Computed values

Ir3Si7 (Im-3m), (110) surface, ending in half a plane of Si over IrSi, from the bulk band edges by r2SCAN -> ionization potential 4.70 eV
AsPO5(0 0 1) slab (P2_12_12_1, #19), terminated by 2 O, with As beneath, from the bulk band edges by r2SCAN -> ionization potential 10.24 eV
KCdZn2(BO3)2F(0001) slab (P-31c, #163), terminated by half a plane of KF, with Zn beneath, from the bulk band edges by HSE06 -> ionization potential 6.20 eV
α-LaSc3(BO3)4(1 1 -1) slab, terminated by 3 O, with ScO beneath, from the bulk band edges by HSE06 -> ionization potential 7.76 eV
Ba2YGaTe5(0 1 0) slab (Cmc2_1, #36), terminated by half a plane of Te, with Te beneath, from the bulk band edges by HSE06 -> ionization potential 5.77 eV
MgBeSi2P4(1 0 1) slab (I-4, #82), P-terminated, with Be beneath, from the bulk band edges by HSE06 -> ionization potential 6.34 eV
RbYTe2(10-10) slab (P6_3/mmc, #194), terminated by Rb (out of RbTe2), with 2 Te (out of RbTe2) and 2 Y beneath, from the bulk band edges by HSE06 -> ionization potential 4.43 eV
Hg2BeTe3(1 0 0) slab (Cmc2_1, #36), Hg-terminated, with Te beneath, from the bulk band edges by r²SCAN+rVV10 -> ionization potential 5.07 eV
novgorodovaite (Ca2(C2O4)Cl2·2H2O), (1 1 0) slab, Ca-terminated, with OH beneath, from the bulk band edges by HSE06 -> ionization potential 7.30 eV
Ti2Mn2CoIrSi2(1 0 1) slab (P-4m2, #115), terminated by 2 Mn, with 2 Si beneath, from the bulk band edges by HSE06 -> ionization potential 3.47 eV
rock salt NaBr(2 1 0) slab (Fm-3m, #225), NaBr-terminated, with NaBr beneath, from the bulk band edges by r²SCAN+rVV10 -> ionization potential 6.63 eV
Zn3Sb4O6F6(1 1 0) slab (I-43m, #217), Sb-terminated, with O2F (out of O2F2) and ZnSb2O2 beneath, from the bulk band edges by r2SCAN -> ionization potential 6.38 eV
Sc2V4O9(0 0 1) slab (P2/c, #13), V-terminated, with 3 O and Sc beneath, from the bulk band edges by r²SCAN+U -> ionization potential 4.30 eV
Mg3ZnO4(1 0 2) slab (Pmmm, #47), Mg3ZnO4-terminated, with Mg3ZnO4 beneath, from the bulk band edges by r2SCAN -> ionization potential 4.94 eV
BaGa(BO3)F2(0001) slab (P6_3/m, #176), F-terminated, with Ba beneath, from the bulk band edges by HSE06 -> ionization potential 7.28 eV
Cu2CdGeTeSe3(1 1 0) slab (Cm, #8), terminated by half a plane of Cd, with Te beneath, from the bulk band edges by r²SCAN+rVV10 -> ionization potential 4.60 eV
AgHgAsS3 (Cc), (010) surface, ending in S over Hg, from the bulk band edges by r2SCAN -> ionization potential 6.12 eV
BaVAs2O8(1 1 0) slab (P2_1/c, #14), Ba-terminated, with O beneath, from the bulk band edges by HSE06 -> ionization potential 6.83 eV
Cs2Zn(N3)4(1 0 0) slab (Pca2_1, #29), Cs-terminated, with 3 N beneath, from the bulk band edges by HSE06 -> ionization potential 5.19 eV
BaCu2S2(0 0 1) slab (I4/mmm, #139), terminated by half a plane of Ba, with S beneath, from the bulk band edges by HSE06 (remark: The ionisation energy lies outside the usual range, so it may be wrong) -> ionization potential 1.48 eV
SnGe7Te8(11-20) slab (R3m, #160), SnGe3Te4-terminated, with Ge4Te4 beneath, from the bulk band edges by HSE06 -> ionization potential 4.51 eV
HgCdTe2(10-14) slab (R3m, #160), terminated by half a plane of HgCd, with 2 Te beneath, from the bulk band edges by HSE06 -> ionization potential 5.28 eV
β-HfMo2O8 (C2/c), (11-1) surface, ending in 2 O over O, from the bulk band edges by r2SCAN -> ionization potential 8.64 eV
Ni3Se4O10Cl2(0 1 0) slab (C2/m, #12), NiCl2-terminated, with 3 O beneath, from the bulk band edges by r²SCAN+U -> ionization potential 7.31 eV